Computed values

V<sub>2</sub>BaOTe<sub>2</sub> [P4/mmm, no. 123] was studied in HSE06, where its calculated direct band gap equals 0.88 eV. Within r2SCAN, Al<sub>4</sub>Mn<sub>4</sub>TaSi<sub>6</sub> [I4/mmm, no. 139] is found to have a net magnetization of 0.00 μB/atom. Within PBEsol+DMFT at 600 K with a fixed double counting, Sc3NbFe6Al2 [P3m1] (double counting: fixed, bands: pbesol, kelvin: 600) is found to have a magnetic-ion contribution to the states at the poorer edge of the DMFT gap (0 if there is no gap or a wide band sets it) of 0.00 %. Within r²SCANh, Ni<sub>3</sub>Ca<sub>6</sub>NaO<sub>12</sub> [C2, no. 5] is found to have a maximum local magnetic moment of 1.99 μB, a saturation magnetisation μ_0M_s of 0.00 T and a lowest energy among non-FM spin configurations, referenced to FM of -1 meV per magnetic atom. Within diffusion Monte Carlo on cohesion (with LDA's fixed nodes), Se<sub>2</sub>Br<sub>2</sub> [Aea2, no. 41] is found to have an E<sub>coh</sub> (DMC) of 1.96 eV per atom. Within PBEsol, a Ni<sub>3</sub>MoTi<sub>4</sub>(401) slab [Cmcm, no. 63] is found to have a vacuum work function of 4.23 eV. Within r²SCAN+U+rVV10, rhombohedral ScF<sub>3</sub> [R-3c, no. 167] is found to have a ρ<sub>calc</sub> of 2.99 g/cc. Experiment gives ScF3 (R-3c) a density of 2.62 g/cm³. Sc<sub>4</sub>Si<sub>3</sub> [P-31m, no. 162] was studied in r2SCAN, where its ρ<sub>calc</sub> equals 3.29 g/cc, its E<sub>hull</sub> (compound itself excluded from the hull) equals 103 meV/atom, its cohesive energy equals 5.03 eV per atom and its density of states at the Fermi energy equals 0.51 per eV per atom. Co<sub>2</sub>Cu<sub>3</sub>Sr<sub>2</sub>N<sub>3</sub> [Pc, no. 7] was studied in r2SCAN, where its net magnetization equals 0.01 μB/atom. Within r²SCAN+U, Mn<sub>3</sub>Na<sub>4</sub>SiO<sub>7</sub> [P3, no. 143] is found to have a bulk modulus K of 47 GPa. Within r2SCAN, Zr<sub>2</sub>Hf<sub>6</sub>C [P-3m1, no. 164] is found to have a formation energy per atom of -0.24 eV per atom. Within r2SCAN, CrMn<sub>3</sub>Te<sub>6</sub> [P-31c, no. 163] is found to have a magnetocrystalline anisotropy field from self-consistent r2SCAN calculations of 4.4 T, a magnetic hardness parameter κ (self-consistent r2SCAN) of 1.81, an upper bound on (BH)_max from self-consistent r2SCAN of 88 kJ/m³ and a magnetization μ_0M (r2SCAN) of 0.67 T.